{"compound": "Ba2GeO4", "space_group": "Ama2", "method": "rigid-ion Morse (force field)", "V/N [Å^3/atom]": 19}
{"compound": "Al3Co3Si", "space_group": "R-3m", "system": "neutral Si_i center, 28-atom cell, from the pure elements", "method": "PET-OMat-S (machine-learned potential)", "defect formation enthalpy ΔH_f [eV]": 0.0}
{"compound": "Ag2In", "space_group": "Pnma", "method": "DFT-r2SCAN", "formation energy [eV/atom]": 0.0}
{"compound": "Pd6SnTe2", "space_group": "P-62m", "system": "(10-10) surface, 19.3 Å film", "method": "DFT-HSE06", "work function Φ [eV]": 4.6}